Simulation summary

Crystal	Space group	Case	Theory	Remark	Result
CrTi3ZrN5	I4mm	(110) facet, 6.4 Å film	DFT (PBEsol)	-	avg. NN distance r_NN 2.038 Å; slab thickness between the outermost nuclei 4.611 Å; smallest interatomic separation 1.958 Å
elemental bismuth	Im-3m	-	r2SCAN+SOC	doubtful	density of states within about 0.4 eV of the Fermi energy 0.614 states/eV per atom
Be3Cu	C2/m	(001) facet, 19.3 Å film	DFT-LDA	-	E_vac − E_F 4.63 eV
Ge7Si3	Cm	neutral germanium on the silicon site (site 3 of 3), 30-atom cell, Si-rich	DFT (PBE)	doubtful: it includes the strain energy of another functional's geometry	formation energy -0.04 eV